- CaGa₆ [P4/mmm, #123]: DFT (r2SCAN) bare Drude plasma energy 5.43 eV, lowest of the three principal unscreened plasma energies 3.12 eV, lowest bulk plasmon energy 13.62 eV, localised surface plasmon Q factor (−ε1/ε2) for 633 nm light 0.03, solar absorptance of an opaque sample 37 %, daylight transmittance of a 10 nm film 14 %
- Ti₄C₂SbAs [P-6m2, #187]: DFT (r2SCAN) mean atoms-in-molecules (AIM) basin volume for Ti 9.3 Å^3, mean atoms-in-molecules (AIM) basin volume for C 14.0 Å^3, mean atoms-in-molecules (AIM) basin volume for Sb 26.0 Å^3, mean atoms-in-molecules (AIM) basin volume for As 21.2 Å^3
- C18H18N4NiO6 [P-1]: r2SCAN+rVV10 C24 -2.6 GPa, C25 -0.2 GPa, C26 18.3 GPa, C34 -4.3 GPa, C35 -4.5 GPa, C36 -6.6 GPa
- ZnAlCrS₄ [Imma, #74]: r2SCAN shifted to the HSE06 gap long-wavelength refractive index 2.57, optical permittivity ε_opt 6.63, n(589 nm) 2.75, birefringence in the long-wavelength limit 0.041, birefringence at 589 nm 0.045, threshold energy for direct absorption of 1 per micrometer 2.90 eV
- KNaRuCl₆ [P-31c, #163]: r2SCAN+rVV10 magnetization M 0.0 Bohr magnetons per atom
- KCoUSe₃ [Cmcm, #63]: r2SCAN+rVV10 atomic volume 26 Å³ per atom
- Pd₆Pt₂Cu [C2/m, #12]: DFT (r2SCAN) dNN(Pd–Pd) 2.64 Å, closest Pd–Cu contact distance 2.65 Å, dNN(Pt–Pt) 2.69 Å
- La₄Ga [P-42₁c, #114]: DFT (r2SCAN) unscreened plasma frequency 1.76 eV, root mean square (RMS) electron velocity on the Fermi surface 1.97 ×10⁵ m/s, interconnect figure of merit ρλ 33.7 ×10⁻¹⁶ Ω m², ħω_p,min 1.71 eV, largest principal plasma frequency 1.86 eV, best-axis ρλ 30.6 ×10⁻¹⁶ Ω m²
- Gd2Fe12P7 [Pm]: DFT (r2SCAN) atomic volume 13 Å³ per atom
- Pt₂CuAu [C2/m, #12]: DFT (r2SCAN) absorptive part ε2 of the interband dielectric function averaged from 800 to 2500 nm 39
- LiSc(BH₄)₄ [Ccc2, #37]: r2SCAN+SOC magnitude of the valence-band spin splitting 0.00 meV, spin splitting of the conduction band 2 meV
- CoIrCuGe [F-43m, #216]: DFT (r2SCAN) optical absorption per unit volume of a small spherical particle in water between 400 and 700 nm 20 μm²/μm³, optical absorption per unit volume of a small spherical particle in water between 700 and 1350 nm 4.7 μm²/μm³
- Rb₃MgHg₂F₉ [P-3m1, #164]: DFT (r2SCAN) electron eff. mass (ab plane) 0.47 m₀, electron mass parallel to the c-axis 0.59 m₀
- Y₂IrGe [P2₁/m, #11]: DFT (r2SCAN) N(EF) with SOC 0.68 per eV per atom
- GdAuGe [P63mc]: hybrid DFT (HSE06) theoretical band-gap energy 0.0 eV
- Y₂Pd₃AuAl₄ [P-4m2, #115]: DFT (r2SCAN) N(EF) with SOC 0.59 per eV per atom
- SrAuIn [Pnma, #62]: DFT (r2SCAN) unscreened plasma frequency 3.30 eV, root mean square (RMS) electron velocity on the Fermi surface 5.39 ×10⁵ m/s, interconnect figure of merit ρλ 26.5 ×10⁻¹⁶ Ω m², ħω_p,min 2.74 eV, largest principal plasma frequency 3.57 eV, best-axis ρλ 22.8 ×10⁻¹⁶ Ω m²
- Gd₄SiCl₆ [Pbam, #55]: r2SCAN+rVV10 Vzz(Si) -0.75 ×10²¹ V/m², silicon electric field gradient (EFG) asymmetry parameter 0.74
- C5H6OS [P21/c]: r2SCAN+rVV10 electron effective mass mn* (density of states) 4.2 m₀, effective density of states at the conduction band edge at 300 K 2.2e+20 cm^-3, splitting between the lowest and second-lowest conduction bands 0.00 eV, mh* 14 m₀, m*_DOS,h 11 m₀, VB effective density of states at 300 K 9.6e+20 cm^-3
- KAmSiSe₄ [P2₁, #4]: r2SCAN+rVV10 shifted to the HSE06 gap long-wavelength refractive index 2.38, optical permittivity ε_opt 5.66, n(589 nm) 2.26, birefringence in the long-wavelength limit 0.201, birefringence at 589 nm 0.107, threshold energy for direct absorption of 1 per micrometer 1.62 eV
- SrCaSn [P-62m, #189]: DFT (r2SCAN) electron effective mass mn* (density of states) 0.26 m₀, effective density of states at the conduction band edge at 300 K 3.3e+18 cm^-3, splitting between the lowest and second-lowest conduction bands 0.86 eV, mh* 0.12 m₀, m*_DOS,h 0.47 m₀, VB effective density of states at 300 K 8e+18 cm^-3
- usovite-type Ba₂CaCuV₂F₁₄: r2SCAN+U closest Cu–F contact distance 1.89 Å, closest V–F contact distance 1.89 Å, closest Ca–F contact distance 2.27 Å, closest Ba–F contact distance 2.67 Å
- WSi₂O₆ [C2/c, #15]: r2SCAN+U (remark: elastically unstable) theoretical density 5.02 g/cc
- V₂Co₂GaSb [I-42d, #122]: DFT (r2SCAN) Vzz(V) 1.15 ×10²¹ V/m², vanadium electric field gradient (EFG) asymmetry parameter 0.99, absolute value of the nuclear quadrupole coupling constant of vanadium 1.45 MHz, highest-frequency V NQR line 0.277 MHz, Vzz(Co) 2.41 ×10²¹ V/m², cobalt electric field gradient (EFG) asymmetry parameter 0.88
- PdPt₂Se₄ [Fd-3m, #227]: DFT (r2SCAN) Vzz(Pd) 0.00 ×10²¹ V/m², Vzz(Se) -3.01 ×10²¹ V/m², selenium electric field gradient (EFG) asymmetry parameter 0.00
- SrMgPdZn₂ [Imm2, #44]: DFT (r2SCAN) C44 28.2 GPa, C55 25.8 GPa, C66 21.2 GPa
- Er₅Ni₂In₄ [Pbam, #55]: DFT (r2SCAN) E_form -0.6 eV atom⁻¹
- LaPdCuGa [R3m, #160]: DFT (r2SCAN) mean atoms-in-molecules (AIM) basin volume for La 23.3 Å^3, mean atoms-in-molecules (AIM) basin volume for Pd 22.4 Å^3, mean atoms-in-molecules (AIM) basin volume for Cu 16.9 Å^3, mean atoms-in-molecules (AIM) basin volume for Ga 18.4 Å^3
- Eu₅Ru₂O₁₂ [C2/m, #12]: DFT (r2SCAN) slope of Eg versus pressure 22.3 meV/GPa, theoretical band gap volume deformation potential -3.24 eV, theoretical dE_g^dir/d ln V -3.06 eV, d ln μ/d ln V of the magnetic moment μ 0.11, bulk modulus 145 GPa
- LiFe(AsO₄)(CO₃) [P1, #1]: r2SCAN+U shifted to the HSE06 gap theoretical excess of the optical onset over the energy gap 0.04 eV, threshold energy for direct absorption of 10 per micrometer 2.14 eV, photovoltaic efficiency limit of a 0.5 μm film from direct optical transitions 29.0 %
- Rb2PoTe3O12 [R-3m]: r2SCAN shifted to the HSE06 gap threshold energy for direct absorption of 1 per micrometer 3.23 eV, theoretical excess of the optical onset over the energy gap 0.12 eV, threshold energy for direct absorption of 10 per micrometer 3.59 eV, α_direct at λ = 589 nm 0.00 per μm, photovoltaic efficiency limit of a 0.5 μm film from direct optical transitions 2.5 %
- Ca₃Fe₂O₆ [I4/mmm, #139]: r2SCAN+U energy above the convex hull 43 meV atom⁻¹, theoretical density 3.97 g/cc